First-principles data

HSE06-D3(BJ)//r2SCAN+rVV10 run on H-covered Si(100)-(2×1) at 1 ML (one H per dimer atom), reaction Si-H* + AlMe3 → Si-AlMe2* + CH4 (ligand exchange on a hydrogen-ended surface), 1.18 nm² cell (remark: not checked against measurements) finished: E_ads before reaction (negative = bound) = -0.61 eV, reaction energy with both reactants and products at infinite separation = -0.87 eV, reaction energy excluding product desorption (separated reactants to adsorbed products) = -1.09 eV, energy of desorption of the gaseous product = 0.22 eV
r2SCAN with HSE06 band edges run on zinc-blende GeSi, indium incorporated on the silicon sublattice, with the pure elements as reservoirs (remark: not checked against measurements) finished: formation energy (EF = Eg/2) = 0.75 eV, most stable charge state with the Fermi level at midgap = -1 e